First-principles data

DD-RSH-CAM run on GaNbO4 [Cmmm] finished: calculated minimum direct energy gap = 4.202 eV
DFT-LDA run on Ge10SiC [Cm], at 1 GPa finished: density of electronic states g(E) within roughly 0.4 eV on either side of the Fermi level = 0.094 states/eV per atom
r2SCAN+rVV10 run on MnPdPtO6 [No. 163], FM spin arrangement finished: magnetic moment per atom = 0.33 μB/atom
WC run on BaMoSbO6 [P312] (remark: doubtful: it includes the strain energy of another functional's geometry) finished: E_form = -2.07 eV per atom
r²SCAN run on Ba2IrCuCd4 [Amm2] finished: ρ = 7.857 g/cm^3, avg. NN distance r_NN = 2.882 angstrom, cell length a = 8.138 angstrom, b-axis lattice constant = 4.478 angstrom, c-axis lattice parameter = 11.37 angstrom, mean distance between the cadmium site and the 6 closest atoms = 2.952 angstrom
rSCAN run on Mn3B4 [No. 71] finished: magnetic moment per atom = 1.01 μB/atom
PBEsol+D3(BJ) run on CBrN [No. 59], under an applied pressure of 1.5 GPa finished: conduction-band effective mass = 0.75 mₑ
BEEF-vdW run on RbKSc2P2O [No. 107] finished: mean atomic volume = 23.5 Å³ per atom
PET-OMat-S (machine-learned potential) run on RuIrCo [No. 25] (remark: without LO-TO splitting) finished: highest-frequency Γ mode without LO–TO splitting = 208 cm^-1
r2SCAN+D3(BJ)-ATM run on Ti5Ir [C2/m] finished: density of electronic states g(E) within roughly 0.2 eV on either side of the Fermi level = 1.330 states/eV per atom
vdW-DF-C09 run on Co3Ni2Cu [No. 99] (remark: doubtful: it includes the strain energy of another functional's geometry) finished: E_form = 0.06 eV per atom
GGA-PBEsol run on Ta2Ag2C [No. 166] (remark: without LO-TO splitting) finished: highest-frequency Γ mode without LO–TO splitting = 698 cm^-1